First-principles data

1. polar Pca2₁ HfO2 containing Sc on 6.25% of cation sites together with compensating O-site vacancies on 1.56% of O sites, (111) film, -2% biaxial strain, one Hf30Sc2O63 SQS: PBEsol (remark: not checked against measurements) lattice constant a 5.173 Å, lattice constant b 4.978 Å, lattice constant c 5.031 Å
2. acac ligand loss from Al(acac)* to give Al* + acac* on Co(0001), acac: acetylacetonate: rev-vdW-DF2 (remark: this method puts whole depositions too far uphill) reaction energy (each species adsorbed separately) 1.28 eV
3. InGaZnO4 (amorphous), O atom (bonded to 3 In and 1 Zn; 3.09 Å from the defect) at an O vacancy holding two H (charge 0; as two H on metals; the missing O was bonded to 1 In, 1 Ga and 1 Zn; nearest metals Ga at 1.8 Å, Zn at 2.2 Å, In at 2.3 Å, Zn at 2.8 Å and Ga at 3.6 Å): HSE06 on r2SCAN geometries (remark: such values missed their lab check; a learned potential made the glass; includes a lasting rearrangement of the glass) quadrupole coupling C_Q of ¹⁷O -3.70 MHz
4. the gas-phase reaction SeF2 + H2O → SeF(OH) + HF: r2SCAN-D4//PBE0-D3(BJ) (remark: not checked against measurements) reaction enthalpy at 298 K -17.2 kJ/mol
5. tungsten (No. 229), sulfur interstitial: RPBE + defect scattering theory (remark: spin-orbit coupling would change it) residual resistivity in the dilute limit 17.9 μΩ cm per at.%
6. (2×2)-O/Ru(0001) (0.25 ML, hcp hollow), Xe atom (bonded to Ru of the surface) of reacted XeF2 (split into Xe (on Ru) and 2 × F (on Ru)), at a coverage of 0.99/nm²: r2SCAN on r2SCAN+rVV10 geometries (remark: other products may be lower) Bader charge of Xe (ground state) 0.10 e, Bader charge of Xe (with the core hole, counting its charge) 0.83 e, adsorbate's gain of Bader electrons with the core hole (which overstates the charge transfer) 0.33
7. Al(110) + 1.1 O/nm² (adsorbed on the bare surface), removal of one surface atom as Al(g), periodic surface cell, 0.90 nm² in area: RPBE//r2SCAN+rVV10 (remark: not checked against measurements; an upper bound) removal energy (at the easiest site found, with any ligands taken from the surface) 3.41 eV
8. gas-phase electron-impact dissociative ionization e + IrCl3(NH2) → IrCl2(NH2)⁺ + Cl + 2e: ωB97M-V//ωB97X-D3(BJ) (remark: not checked against measurements) thermochemical threshold energy at 0 K 11.01 eV
9. perovskite-type SrZrO3, (001)-oriented film under -1% biaxial strain, space group P21/m, pseudocubic axes with a ≤ b, single domain, 0 K, constant strain: r2SCAN+rVV10 with PBEsol's Born charges and ε∞ (remark: not checked against measurements) mean static permittivity 32.5, static permittivity normal to the film 36.6, static permittivity along a 28.9, static permittivity along b 31.9, static permittivity along c 36.6
10. cleavage of the PtBr–O bond in gas-phase PtOBr: CCSD(T)//ωB97X-D3(BJ) (remark: not checked against measurements; some of this molecule's thresholds have a large triples correction; a ground state's spin is unsure) bond dissociation energy at 0 K 3.99 eV
11. bare Ir(111) surface, C atom (bonded to 3 H and Al, and to Ir of the surface) of intact adsorbed AlMeCl2, at a coverage of 0.98/nm²: PBEsol ΔSCF on r2SCAN+rVV10 geometries (remark: not checked against measurements) core-level C 1s binding-energy shift (relative to C bonded to 3 H and Al in gaseous AlMeCl2, after adding the adsorbate-free surface's work function) -1.17 eV
12. aqueous cleavage of the Si-O bond of Si(CH3)3-OSiH3 (a cluster model of a low-k organosilicate) by H2O2 (keeping its O-O bond), 3 additional explicit H₂O, etchant at 1 mol L⁻¹, associative reaction path: ωB97M-V/C-PCM//B3LYP-D4 (remark: this method missed its lab check) Gibbs energy of the reactant complex relative to the separated reactants (25 °C) 32.7 kJ/mol, Gibbs energy of the intermediate relative to the separated reactants (adduct, 25 °C) 149.2 kJ/mol, Gibbs energy of the product complex relative to the separated reactants (25 °C) 41.9 kJ/mol
13. hydroxylated α-cristobalite SiO2(101) with 4.9 single silanols per nm², reaction O-H* + Sn(NMe2)4 → O-Sn(NMe2)3* + HNMe2 (first ligand exchange), slab model with a 1.63 nm² lateral cell: rev-vdW-DF2//r2SCAN+rVV10 (remark: r2SCAN+rVV10 missed its lab check on barriers; no saddle was found; the barrier from the intact adsorbed state is unknown) overall barrier (largest rise from any state to a later one, desorption included) 0.52 eV
14. germanium (No. 227), under uniaxial compression along [111], all other stress components relaxed: HSE06 on r2SCAN geometries (remark: on a coarse k-mesh that may miss the band edges) band gap (at r2SCAN's highest stress) 0.00 eV
15. an O vacancy near the interface of amorphous HfO2 on monolayer WS2, 4.2 Å into the amorphous HfO2 from interface 1, at a site bonded to 3 Hf: TASK (remark: one site in one model; one charge is only metastable; a lower structure may be missing; the same calculation in HSE06 missed its lab check) transition level above valence band of monolayer WS2 (+2/+1) 2.39 eV, transition level above valence band of monolayer WS2 (+2/0) 2.42 eV
16. interstitial hydrogen in amorphous gallium zinc oxide (Ga:Zn = 1:2), site average: HSE06 (relaxed in HSE06) (remark: a learned potential made the glass; not checked against measurements; in r2SCAN it would probably ionise first at some sites; a larger cell would probably lower r2SCAN's barrier at some sites) lowest single-hop barrier (charge -1, from H on metal to a hydroxyl) 1.33 eV
17. amorphous InGaZnO_x (In/Ga/Zn molar ratio 5/1/3), O atom (bonded to 3 In and 1 Zn; 3.80 Å from the defect) at an O vacancy holding one H (charge +1; as H on metal; the missing O was bonded to 3 In and 1 Zn; nearest metals Zn at 1.6 Å, In at 2.1 Å, In at 2.6 Å, Zn at 3.0 Å and In at 3.0 Å): r²SCAN (remark: such values missed their lab check; a learned potential made the glass) quadrupole coupling C_Q of ¹⁷O 2.56 MHz, field-gradient asymmetry η 0.13
18. phase change PbBr2 (solid) → PbBr2 (gas), chain structure, space group Pnma, 4 formula units per primitive cell: r2SCAN+rVV10//rev-vdW-DF2 (remark: the same calculation in rev-vdW-DF2 missed its lab check on differences between like compounds) static sublimation energy (no vibrations) 189.1 kJ/mol, sublimation enthalpy at 298 K 184.3 kJ/mol
19. Cl-covered Au(111) (0.9 Cl atoms per nm² on the terrace), etch step *Au + *Cl → AuCl(g) (the Au is an adatom, and takes Cl from the terrace), periodic surface cell, 1.16 nm² in area: transition-state theory on r2SCAN+rVV10 (remark: not checked against measurements; a higher saddle may lie on the way; the products lie above the transition state) log10 of the rate constant of crossing the barrier in s⁻¹ (25 °C) 11.8, log10 of the rate constant of crossing the barrier in s⁻¹ (250 °C) 12.1, log10 of the rate constant of crossing the barrier in s⁻¹ (600 °C) 12.2
20. gas-phase dissociation PCl2(OtBu) → PCl2 + OtBu: r2SCAN-D4//ωB97X-D3(BJ) (remark: not checked against measurements) bond dissociation energy at 0 K 3.42 eV
21. reaction Rh(Cp)* + H* → Rh* + CpH* on Rh(111): rev-vdW-DF2 (remark: this method missed its lab check; the path may rise further; a lower path, on which other bonds change too, may exist; only an estimate, as no saddle converged) activation barrier from the separately adsorbed reactants 1.72 eV
22. otherwise H-covered Si0.75Ge0.25(001)-2×1, strained to the lattice of Si (−1.0%), reaction SiHCl3(g) → SiHCl2* + Cl* (dissociative adsorption) at the two atoms of one dimer (bare Si and bare Si), 2.36 nm² cell: transition-state theory on RPBE//r2SCAN+rVV10 (remark: r2SCAN+rVV10 missed its lab check on barriers; one random arrangement of the alloy) log10 of the rate of crossing the barrier in s⁻¹ (from the gas at 1 Torr, per free site, 400 °C) -3.0, log10 of the rate of crossing the barrier in s⁻¹ (from the gas at 1 Torr, per free site, 600 °C) -2.0, log10 of the rate of crossing the barrier in s⁻¹ (from the gas at 1 Torr, per free site, 800 °C) -1.3, log10 of the rate of crossing the barrier in s⁻¹ (from the gas at 1 Torr, per free site, 1000 °C) -0.8
23. amorphous gallium zinc oxide with an atomic Ga:Zn ratio of 1:1, O atom (bonded to 3 Ga; 3.85 Å from the defect) at interstitial H (charge -1; as H on metal; nearest metals Ga at 1.6 Å, Ga at 2.2 Å, Ga at 3.0 Å, Zn at 3.1 Å and Zn at 3.3 Å): HSE06 on r2SCAN geometries (remark: such values missed their lab check; a learned potential made the glass; usually not the lowest form at this charge) quadrupole coupling C_Q of ¹⁷O 6.03 MHz
24. amorphous indium gallium oxide with an atomic In:Ga ratio of 1:1, O atom (bonded to 3 In; 3.57 Å from the defect) at an O vacancy holding one H (charge -1; as H on metal; the missing O was bonded to 3 In; nearest metals In at 1.7 Å, In at 1.9 Å, In at 2.4 Å, Ga at 3.4 Å and In at 3.4 Å): r²SCAN (remark: not checked against measurements; a learned potential made the glass; metals trap two of the electrons, and in HSE06 such forms are almost never as stable as charge +1; without the cell's charged background, about 0.2 eV higher per unit of positive charge; with the core hole its sign may differ) initial-state O 1s binding-energy shift (relative to its element's mean in the defect-free film) -0.21 eV, initial-state O 1s binding-energy shift (relative to the same atom without the defect) -0.07 eV
25. m-HfO2 (-111) slab in vacuum (P21/c, 6 cation layers), 2 Hf of the second cation layer replaced by Sc, with 1 O vacancy, per 44 Å² cell, no adsorbates: r2SCAN+rVV10 (remark: this method missed its lab check) segregation energy from the film's middle (negative if favorable) -0.113 eV per Sc
26. 4H-SiC (P63mc), Zn on Si's site, 4H polytype, charge 0, spin 1, on the hexagonal site of Si, about Cs symmetry, nucleus: Si with 4 C at 1.85 to 1.89 Å, 1.85 Å from the atom with the most spin, mean of 2 alike: HSE06 (remark: the isotropic part lacks core polarization) principal ²⁹Si hyperfine value (smallest in size) 10.2 MHz, principal ²⁹Si hyperfine value (middle in size) 11.3 MHz, principal ²⁹Si hyperfine value (largest in size) 11.5 MHz
27. clean (010) face of orthorhombic NiSi (Pnma, shortest axis b), Br atom (bonded to Si of the surface; one of 2 alike) of reacted Br2 (split into 2 × Br (on Si)), at a coverage of 0.89/nm²: RPBE ΔSCF on r2SCAN+rVV10 geometries (remark: its lab check passed, but had no case like this; the thin slab distorts; the surface is metastable, as it has a lower form; other products may be lower) core-level Br 3d5/2 binding energy (from the Fermi level, calibrated to one measured line) 68.85 eV
28. the (22-41)[1-100] symmetric tilt grain boundary in hcp Re: PBEsol (remark: the same calculation in r2SCAN missed its lab check; a lower structure may exist) grain boundary energy 1.773 J/m²
29. H-free amorphous silicon oxycarbide with 9 at.% C (Si42C10O64 model), one Xe atom, lowest-energy solute site in one amorphous cell, centred 3.46 Å from the nearest atom of the solute-free host, minimum solute–host separation r(Xe–O) = 3.49 Å: rev-vdW-DF2 on r2SCAN+rVV10 geometries (remark: not checked against measurements; the glass is a bond-switching model) solution energy (from the free gas, negative if bound) -0.40 eV
30. polar Pca2₁ ZrO2 containing Sc on 6.25% of cation sites together with compensating O-site vacancies on 1.56% of O sites, (001) thin film under +2% epitaxial strain, equal biaxial, one Zr30Sc2O63 SQS supercell, single-domain, Cartesian 1 along the longest lattice vector of the polar cell, 3 along +P with fluorite as the zero of polarization: PBEsol (remark: not checked against measurements) piezoelectric constant d33,f of a clamped film (along its normal) -5.99 pm/V
31. gas-phase CO⁺ formation via e⁻ + Mo(CO)2(PH3) → Mo(CO)(PH3) + CO⁺ + 2e⁻: PBE0-D3(BJ)//ωB97X-D3(BJ) (remark: not checked against measurements; a ground state's spin is unsure) thermochemical threshold energy at 0 K 16.66 eV
32. the Si-terminated fluorite CoSi2(111) / 8.2 F atoms per nm² / Si-terminated fluorite CoSi2(111) junction, listed from the bottom up, close-packed rows parallel, the two leads aligned: r²SCAN (remark: an idealized interface; a lower structure may exist) mean Bader charge of the interlayer's F atoms -0.94 e, shortest F-Si distance 1.64 Å, shortest F-Co distance 2.83 Å